{"compound": "Nb3In", "space_group": "P4/mmm", "system": "(110) surface, 4.8 Å film", "method": "r2SCAN+SOC", "surface energy [J/m²]": 1.79}
{"compound": "NiCo4Ru5", "space_group": "P4/m, #83", "method": "GGA-PBEsol", "density [g/cm³]": 11.27, "mean distance to the nearest neighbour [Å]": 2.536, "lattice constant a [Å]": 5.734, "lattice constant c [Å]": 3.584, "mean distance from Ru to its 8 nearest neighbours [Å]": 2.548}